Simulation summary

compound	symmetry	system	theory	remark	result
PbCuAsS4	I-4	I-4 ordering, 33% unlike pairs	PBEsol	-	density of states within about 0.4 eV of the Fermi level 0.492 states/eV per atom; energy relative to the I-4 order with 100% unlike pairs 74.03 meV/atom
V4AgAuS8	Cm	under 4.5 GPa	LDA	-	density of states within about 0.4 eV of the Fermi level 0.571 states/eV per atom
MoSn3S6Se2	C2/m	at 1 GPa	LDA	-	density of states within about 0.4 eV of the Fermi level 0.548 states/eV per atom
Co6GaAl5	Cmmm	-	AM05	-	density of states within about 0.4 eV of the Fermi level 0.522 states/eV per atom
Pb2CdSnTe4	I4/mmm	-	r2SCAN	doubtful	density of states within about 0.4 eV of the Fermi level 0.133 states/eV per atom
W3VS7Te	P3m1	treated as non-magnetic	LDA	-	density of states within about 0.4 eV of the Fermi level 0.259 states/eV per atom
V4ZrS10	P-3m1	-1% biaxial strain in the (0001) plane	rev-vdW-DF2	-	density of states within about 0.4 eV of the Fermi level 0.585 states/eV per atom; spin polarisation near the Fermi level 9.57 %; largest spin moment on one atom 0.555 μB; energy relative to the unstrained cell 1.483 meV/atom; mean in-plane stress, positive in tension -1.315 GPa
Hf2Co3Ge	P63/mmc	-	HSE06	-	density of states within about 0.4 eV of the Fermi level 0.494 states/eV per atom
V2Pt2Se7Te	P3m1	FM state	HSE06+D3(BJ)	doubtful: the run may have ended in a false, metastable or unconverged electronic or spin state	density of states within about 0.4 eV of the Fermi level 0.229 states/eV per atom; spin polarisation near the Fermi level 50.72 %; largest spin moment on one atom 1.807 μB
Cu4SiGeTe6	Cm	-2.4% biaxial strain in (100), no Poisson relaxation	r²SCAN+SOC	-	density of states within about 0.4 eV of the Fermi level 0.177 states/eV per atom
Ta4Ru2NiAl9	P4mm	under biaxial strain of -1.5% in the (001) plane	MGGAC	-	density of states within about 0.4 eV of the Fermi level 0.588 states/eV per atom
Ni2Pd8Ga	C2/m	FM state	OFR2	-	density of states within about 0.4 eV of the Fermi level 1.121 states/eV per atom; spin polarisation near the Fermi level -37.12 %; largest spin moment on one atom 0.876 μB
Ti4PtNiAl6	Imm2	under biaxial strain of -0.5% in the (001) plane	PBEsol	-	density of states within about 0.4 eV of the Fermi level 0.702 states/eV per atom; energy relative to the unstrained cell 0.530 meV/atom; mean in-plane stress, positive in tension -1.190 GPa
Pu2C3-type diyttrium tricarbide	-	-	vdW-DF3-opt1	-	density of states within about 0.4 eV of the Fermi level 0.356 states/eV per atom
Mg4La2AuAg	Pm	-	WC	-	density of states within about 0.4 eV of the Fermi level 0.652 states/eV per atom
Sn4Zn4Se7Te	P3m1	-	LDA	-	density of states within about 0.4 eV of the Fermi level 0.236 states/eV per atom